Compound	System	Theory	Shortest bond length between an Zr atom of the adsorbate and an Pd atom of the surface [angstrom]	Shortest bond length between an Cl atom of the adsorbate and an Pd atom of the surface [angstrom]	Largest Zr-Cl bond length change upon adsorption [angstrom]
ZrCl4(ads) on clean Pd(111)	0.95 intact molecules per nm²	r2SCAN+rVV10	2.78	2.41	0.180